Simulation summary

We ran r2SCAN+rVV10 on BaSr3Mg8N8 (space group P2/m) and found that its volume per atom is 14.6 A^3/atom.
When Ca2Y2HfCO2N2 (space group P4/nmm) is calculated with r2SCAN, the volume per atom is 13.9 A^3/atom.
When Rh2Pd6ZnIn7 (space group P4/mmm, tetragonal) is calculated with r2SCAN+rVV10, the heat of formation is -0.56 eV atom⁻¹.
When BaPb3O4 (space group P-62c) is calculated with r2SCAN, the splitting between the spin-up and spin-down conduction band minima is 0.00 eV, the energy separation to the next conduction band at the CBM is 0.15 eV, the minimum energy spacing between the highest and second-highest valence bands near the band edge is 0.00 eV, the lowest hole effective mass in any crystal direction is 1.17 m_e, the mh* along the heaviest direction is 1.68 m_e and the depth of the highest opposite-spin valence state below the valence band maximum is 0.00 eV.
When NaReN2 (space group P2_1/m, monoclinic) is calculated with r2SCAN, the ρ is 9.17 g cm⁻³, the decomposition energy ΔEd (compound minus competing phases) is 233 meV/atom, the atomisation energy per atom is 4.78 eV atom⁻¹ and the D(EF) is 0.19 per eV per atom.
When LiTi4S8 (space group F-43m) is calculated with PBEsol, the bulk modulus B0 is 58 GPa.
When Nd9Pt26B10 (space group I4/mmm) is calculated with r2SCAN, the heat of formation is -0.92 eV atom⁻¹.
We ran r2SCAN on a dilute As impurity in CoNiSi2 (space group P2_1/m, monoclinic) and found that its dilute heat of solution of As is 0.19 eV, its enthalpy of solution of As at saturation is 0.35 eV, its ΔV_rel(As) is 2.9 Å^3 and its ΔH_sol(saturation) − ΔH_sol(elemental reference) is 0.17 eV.
When La4IrO7 (space group C2/m, monoclinic) is calculated with r2SCAN (remark: the magnetic order is undecided), the maximum on-site magnetic moment is 0.17 μ_B, the spontaneous magnetization is 0.02 T, the Fermi-level spin polarization magnitude is 26 % and the ferromagnetic stabilization energy relative to the lowest competing magnetic order is 0.0 meV per magnetic atom.
We ran r2SCAN on Na2GaF5 (space group Cmcm, orthorhombic) and found that its magnetization M is 0.00 μB per atom.
We ran HSE06 on Ba2CuO(PO4) (space group Pbcm, orthorhombic) and found that its computed band gap Eg is 3.35 eV.
We ran r2SCAN on CuNi2SnTe2 (space group P63/mmc) and found that its volume per atom is 18.7 A^3/atom.
We ran PBEsol on BeAl2O4 (beryllium aluminate) (space group Fd-3m, cubic) and found that its magnetization M is 0.00 μB per atom.
We ran r2SCAN+rVV10 on Sr3Sc2O5Te (space group P4/mmm, tetragonal) and found that its bulk modulus B0 is 92 GPa.
We ran r2SCAN on Zr9N11 (space group P2/m, monoclinic) and found that its ρ is 5.75 g cm⁻³, its decomposition energy ΔEd (compound minus competing phases) is 96 meV/atom, its atomisation energy per atom is 6.95 eV atom⁻¹ and its D(EF) is 0.24 per eV per atom.
We ran r2SCAN on ThAgAsO (space group R-3m) and found that its magnetization M is 0.00 μB per atom.